DFT results

r²SCAN+rVV10 predicts that the reaction O-H* + HfCl4 → O-HfCl3* + HCl at a full inhibitor layer of benzotriazole (bound by benzotriazole + OH* → C6H4N3* + H2O; 4.2 per nm²), less one molecule per cell, on amorphous HfO2 with 6.7 OH per 100 Å² of surface (1.19 nm² supercell) (remark: not checked against measurements; one patch of a glass that a learned potential made) has a reaction energy to the fully separated products, referenced to the separated reactants of -0.59 eV.
r²SCAN+rVV10 gives the reaction MoF6 → MoF5* + F* at a full inhibitor layer of butanethiol (bound by BuSH → C4H9S* + ½ H2; 6.1 per nm²) on bare W(110) (1.48 nm² cell) (remark: not checked against measurements; other bonds change too; the inhibitors move aside, over an unknown barrier) an E(adsorbed products) − E(separated reactants) of -2.03 eV.
r²SCAN+rVV10 gives the reaction SiH(NMe2)3 → Si(NMe2)3* + H* (SiH(NMe2)3 = tris(dimethylamino)silane) at a full inhibitor layer of butanethiol (bound by BuSH → C4H9S* + ½ H2; 5.7 per nm²), less one molecule per cell, on bare ruthenium(0001) (1.57 nm² supercell) (remark: not checked against measurements) an E(adsorbed products) − E(separated reactants) of 1.25 eV.
HSE06-D3(BJ)//r²SCAN+rVV10 predicts that the reaction O-[C3H9Si]* + Hf(NMe2)4 → O-Hf(NMe2)3* + [C3H9Si]NMe2 (Hf(NMe2)4 = tetrakis(dimethylamido)hafnium) at a full inhibitor layer of (dimethylamino)trimethylsilane (bound by SiMe3(NMe2) + H* → SiC3H9* + C2H7N; 2.8 per nm²) on OH-terminated wz-CoO(0001), 5.7 bridge-bonded OH per nm², a model for cobalt's native oxide (1.40 nm² supercell) (remark: not checked against measurements; other bonds change too) has a reaction energy to the fully separated products, referenced to the separated reactants of 0.09 eV.
r²SCAN+rVV10 predicts that the reaction MoCl5 → MoCl4* + Cl* on bare Cu(110) (1.08 nm² cell) (remark: not checked against measurements) has a reaction energy from the separated reactants to the adsorbed products, with the surface annealed of -5.97 eV.
r²SCAN+rVV10 predicts that the reaction O-H* + Hf(NMe2)4 → O-Hf(NMe2)3* + HNMe2 (Hf(NMe2)4 = tetrakis(dimethylamido)hafnium) on hydroxylated rutile SnO2(110) (4.7 terminal and 4.7 bridging OH per nm²) (1.29 nm² supercell) (remark: not checked against measurements; includes a surface proton's move; sensitive to the slab's thickness) has an E(adsorbed products) − E(separated reactants) of -2.20 eV, a reaction energy to the fully separated products, referenced to the separated reactants of -1.89 eV and an E_des of the gaseous product of 0.31 eV.
rev-vdW-DF2//r²SCAN+rVV10 predicts that the reaction [C6H6O3P]* + Ru(tmm)(CO)3 → [C6H6O3P]Ru(tmm)(CO)2* + CO (Ru(tmm)(CO)3 = tricarbonyl(trimethylenemethane)ruthenium) at a full inhibitor layer of phenylphosphonic acid (bound by PhPO3H2 + OH* → PC6H6O3* + H2O; 3.4 per nm²) on amorphous SiO2 with 4.1 OH per 100 Å² of surface (1.45 nm² supercell) (remark: not checked against measurements; one patch of a glass that a learned potential made; the slab has a lower form) has an E(adsorbed products) − E(separated reactants) of 1.09 eV and a reaction energy to the fully separated products, referenced to the separated reactants of 1.24 eV.
optB88-vdW//r²SCAN+rVV10 gives the reaction C2H5S2* + H* → ethanedithiol at a full inhibitor layer of 1,2-ethanedithiol (bound by ethanedithiol + NH2* → C2H5S2* + NH3; 3.4 per nm²) on amorphous Si3N4 surface with 4.3 NH2 nm⁻² and 4.3 NH nm⁻² (1.16 nm² supercell) (remark: r2SCAN+rVV10 missed its lab check on layers' densities and losses; its edge-sharing tetrahedra may be unusually reactive; one patch of a glass that a learned potential made; the adsorbed product is no minimum; the reference surface relaxed to a lower form; the slab has a lower form) a reaction energy excluding product desorption of 2.74 eV and an E_des of the gaseous product of 0.69 eV.